Relaxed structures from a DFT study of the ligand transfer F* + Hacac → acac* + HF, which hands acac to a top Ga atom (originally bonded to 3 N and 3 F) on GaN(0001), with three F for every four top Ga atoms

They can include metastable forms and reference structures, such as a clean host or a free molecule. Learned potentials proposed many of the starting structures, and made any amorphous part.

A slab (C5F12Ga64H20N64O2), relaxed in r2SCAN+rVV10 with the first 76 atoms held:
167
Lattice="12.7081 0 0 -6.3541 11.0056 0 0 0 27.5" pbc="T T F"
H 1.577 0.924 6
H 4.777 0.924 6
H 7.931 0.924 6
H 11.131 0.924 6
H 0 3.655 6
H 6.354 3.655 6
H -1.6 6.427 6
H 1.6 6.427 6
H 4.754 6.427 6
H 7.954 6.427 6
H -3.177 9.158 6
H 3.177 9.158 6
N 1.592 0.915 7.02
N 4.763 0.915 7.02
N 7.946 0.915 7.02
N 11.117 0.915 7.02
N 0 3.672 7.02
N 3.177 3.668 6.953
N 6.354 3.672 7.02
N 9.531 3.668 6.953
N -1.585 6.418 7.02
N 1.586 6.418 7.02
N 4.769 6.418 7.02
N 7.94 6.418 7.02
N -3.177 9.175 7.02
N 0 9.171 6.953
N 3.177 9.175 7.02
N 6.354 9.171 6.953
Ga 0 1.834 7.64
Ga 6.354 1.834 7.64
Ga 3.177 1.913 7.603
Ga 9.531 1.913 7.603
Ga -1.657 4.546 7.603
Ga 1.657 4.546 7.603
Ga 4.697 4.546 7.603
Ga 8.011 4.546 7.603
Ga -3.177 7.337 7.64
Ga 3.177 7.337 7.64
Ga 0 7.416 7.603
Ga 6.354 7.416 7.603
Ga -4.834 10.049 7.603
Ga -1.52 10.049 7.603
Ga 1.52 10.049 7.603
Ga 4.834 10.049 7.603
N 0 1.834 9.559
N 3.177 1.834 9.559
N 6.354 1.834 9.559
N 9.531 1.834 9.559
N -1.589 4.586 9.559
N 1.589 4.586 9.559
N 4.766 4.586 9.559
N 7.943 4.586 9.559
N -3.177 7.337 9.559
N 0 7.337 9.559
N 3.177 7.337 9.559
N 6.354 7.337 9.559
N -4.766 10.088 9.559
N -1.589 10.088 9.559
N 1.589 10.088 9.559
N 4.766 10.088 9.559
Ga 1.589 0.917 10.197
Ga 4.766 0.917 10.197
Ga 7.943 0.917 10.197
Ga 11.12 0.917 10.197
Ga 0 3.668 10.197
Ga 3.177 3.668 10.197
Ga 6.354 3.668 10.197
Ga 9.531 3.668 10.197
Ga -1.589 6.42 10.197
Ga 1.588 6.42 10.197
Ga 4.765 6.42 10.197
Ga 7.943 6.42 10.197
Ga -3.177 9.171 10.197
Ga 0 9.171 10.197
Ga 3.177 9.171 10.197
Ga 6.354 9.171 10.197
N 1.581 0.901 12.136
N 4.767 0.93 12.149
N 7.953 0.918 12.147
N 11.126 0.919 12.137
N 0.016 3.662 12.144
N 3.167 3.67 12.115
N 6.369 3.655 12.099
N 9.559 3.663 12.125
N 1.572 6.418 12.144
N 4.746 6.43 12.12
N 7.931 6.429 12.146
N 3.176 9.169 12.14
N 6.36 9.159 12.139
N -1.609 6.43 12.153
N -3.166 9.161 12.174
N -0.004 9.194 12.161
Ga 4.773 4.577 12.693
Ga 7.959 4.571 12.72
Ga 0.005 1.828 12.803
Ga 3.155 1.846 12.763
Ga 6.37 1.843 12.778
Ga 9.545 1.84 12.799
Ga -1.568 4.586 12.786
Ga 1.6 4.58 12.808
Ga -3.199 7.328 12.843
Ga 3.158 7.336 12.783
Ga 6.324 7.332 12.792
Ga -0.014 7.353 12.789
Ga -4.767 10.074 12.814
Ga -1.592 10.112 12.833
Ga 1.6 10.092 12.811
Ga 4.778 10.087 12.773
N 7.976 4.531 14.62
N 4.81 4.569 14.571
N 0.006 1.823 14.745
N 3.12 1.878 14.691
N 6.392 1.874 14.728
N 9.556 1.852 14.75
N -1.542 4.589 14.724
N 3.141 7.332 14.727
N -0.031 7.363 14.726
N 4.782 10.085 14.699
N 1.638 4.575 14.768
N 6.271 7.307 14.756
N -4.789 10.054 14.756
N 1.621 10.099 14.777
N -1.602 10.179 14.819
N -3.252 7.289 14.854
Ga 4.743 1.084 15.291
Ga 6.352 3.738 15.307
Ga 9.562 3.689 15.343
Ga 4.685 6.32 15.35
Ga 7.811 6.298 15.316
Ga -1.603 6.407 15.345
Ga 1.571 6.41 15.34
Ga 3.21 9.16 15.345
Ga 1.584 0.902 15.367
Ga 7.967 0.942 15.378
Ga 11.131 0.91 15.359
Ga 0.035 3.651 15.381
Ga 3.3 3.719 15.388
Ga 6.313 9.14 15.397
Ga -0.009 9.207 15.401
Ga -3.205 9.186 15.456
F 4.664 2.711 16.601
F 6.562 5.314 16.619
F 3.624 5.389 16.676
F 9.384 4.243 17.018
O 4.02 8.706 16.985
F 11.065 0.687 17.111
F 1.887 0.803 17.106
F 7.798 1.101 17.13
F 0.129 3.687 17.136
O 6.832 8.75 17.144
F -1.163 6.41 17.178
F 1.125 6.464 17.172
F -2.886 9.042 17.179
F 0.188 9.14 17.151
H -0.028 6.452 17.29
C 4.067 9.18 18.199
H 2.49 10.57 18.303
C 6.546 8.98 18.387
H 2.01 8.92 18.646
C 2.806 9.649 18.808
C 5.267 9.205 18.896
H -4.384 9.883 19.036
H -4.353 8.145 19.106
C -4.989 9.01 19.296
H 5.213 9.48 19.939
H 2.924 9.864 19.867
H 7.426 9.052 20.341

A slab (C5F11Ga64H19N64O2), relaxed in r2SCAN+rVV10 with the first 76 atoms held:
165
Lattice="12.7081 0 0 -6.3541 11.0056 0 0 0 27.5" pbc="T T F"
H 1.577 0.924 6
H 4.777 0.924 6
H 7.931 0.924 6
H 11.131 0.924 6
H 0 3.655 6
H 6.354 3.655 6
H -1.6 6.427 6
H 1.6 6.427 6
H 4.754 6.427 6
H 7.954 6.427 6
H -3.177 9.158 6
H 3.177 9.158 6
N 1.592 0.915 7.02
N 4.763 0.915 7.02
N 7.946 0.915 7.02
N 11.117 0.915 7.02
N 0 3.672 7.02
N 3.177 3.668 6.953
N 6.354 3.672 7.02
N 9.531 3.668 6.953
N -1.585 6.418 7.02
N 1.586 6.418 7.02
N 4.769 6.418 7.02
N 7.94 6.418 7.02
N -3.177 9.175 7.02
N 0 9.171 6.953
N 3.177 9.175 7.02
N 6.354 9.171 6.953
Ga 0 1.834 7.64
Ga 6.354 1.834 7.64
Ga 3.177 1.913 7.603
Ga 9.531 1.913 7.603
Ga -1.657 4.546 7.603
Ga 1.657 4.546 7.603
Ga 4.697 4.546 7.603
Ga 8.011 4.546 7.603
Ga -3.177 7.337 7.64
Ga 3.177 7.337 7.64
Ga 0 7.416 7.603
Ga 6.354 7.416 7.603
Ga -4.834 10.049 7.603
Ga -1.52 10.049 7.603
Ga 1.52 10.049 7.603
Ga 4.834 10.049 7.603
N 0 1.834 9.559
N 3.177 1.834 9.559
N 6.354 1.834 9.559
N 9.531 1.834 9.559
N -1.589 4.586 9.559
N 1.589 4.586 9.559
N 4.766 4.586 9.559
N 7.943 4.586 9.559
N -3.177 7.337 9.559
N 0 7.337 9.559
N 3.177 7.337 9.559
N 6.354 7.337 9.559
N -4.766 10.088 9.559
N -1.589 10.088 9.559
N 1.589 10.088 9.559
N 4.766 10.088 9.559
Ga 1.589 0.917 10.197
Ga 4.766 0.917 10.197
Ga 7.943 0.917 10.197
Ga 11.12 0.917 10.197
Ga 0 3.668 10.197
Ga 3.177 3.668 10.197
Ga 6.354 3.668 10.197
Ga 9.531 3.668 10.197
Ga -1.589 6.42 10.197
Ga 1.588 6.42 10.197
Ga 4.765 6.42 10.197
Ga 7.943 6.42 10.197
Ga -3.177 9.171 10.197
Ga 0 9.171 10.197
Ga 3.177 9.171 10.197
Ga 6.354 9.171 10.197
N 1.578 0.899 12.135
N 4.768 0.93 12.144
N 11.128 0.92 12.142
N 6.363 3.644 12.094
N 0.031 3.661 12.141
N 3.159 3.677 12.117
N 9.559 3.661 12.117
N -1.603 6.439 12.147
N 4.755 6.428 12.125
N 7.921 6.422 12.134
N 6.36 9.145 12.149
N 3.175 9.171 12.141
N 7.959 0.918 12.157
N 1.562 6.424 12.157
N -3.171 9.173 12.156
N -0.001 9.194 12.175
Ga -1.558 4.585 12.728
Ga 4.772 4.573 12.692
Ga 7.948 4.566 12.695
Ga 0.009 1.829 12.805
Ga 3.156 1.848 12.757
Ga 6.368 1.835 12.786
Ga 9.549 1.842 12.806
Ga 1.605 4.593 12.837
Ga -3.215 7.34 12.791
Ga 3.162 7.333 12.784
Ga 6.333 7.319 12.833
Ga -0.016 7.362 12.822
Ga -4.772 10.073 12.815
Ga -1.597 10.114 12.832
Ga 1.604 10.093 12.833
Ga 4.78 10.082 12.776
N 7.958 4.501 14.582
N 4.813 4.552 14.567
N 3.116 1.88 14.676
N 6.388 1.853 14.737
N -1.521 4.59 14.659
N 3.152 7.323 14.707
N 4.788 10.088 14.699
N 0.013 1.832 14.751
N 9.571 1.889 14.777
N 1.638 4.592 14.816
N -3.275 7.312 14.752
N 6.309 7.268 14.826
N -0.074 7.37 14.805
N -4.794 10.052 14.759
N 1.627 10.099 14.811
N -1.621 10.18 14.805
Ga -1.678 6.399 15.22
Ga 4.731 1.075 15.3
Ga 6.348 3.714 15.307
Ga 9.57 3.764 15.259
Ga 4.681 6.307 15.345
Ga 3.222 9.138 15.346
Ga 1.591 0.898 15.354
Ga 11.141 0.912 15.367
Ga 7.973 0.952 15.408
Ga 0.04 3.66 15.374
Ga 3.307 3.712 15.397
Ga 7.889 6.24 15.386
Ga 1.581 6.435 15.448
Ga 6.309 9.125 15.425
Ga -3.206 9.172 15.419
Ga -0.03 9.226 15.461
F 4.624 2.644 16.618
F 9.464 5.238 16.597
F 6.608 5.14 16.655
F 3.683 5.344 16.689
O 4.121 8.708 16.952
F 11.099 0.695 17.121
F 1.906 0.853 17.099
F 7.933 1.38 17.126
F -0.223 3.806 17.11
F 1.408 6.893 17.143
F -2.813 8.782 17.101
O 6.892 8.887 17.177
F 0.051 9.621 17.173
C 4.098 9.141 18.181
H 2.463 10.462 18.268
C 6.574 9.122 18.41
H 2.038 8.771 18.512
C 2.789 9.529 18.745
C 5.276 9.226 18.91
H -4.488 10.261 19.02
H -4.228 8.541 19.133
C -4.969 9.321 19.309
H 2.844 9.704 19.817
H 5.185 9.494 19.952
H -5.257 9.358 20.356
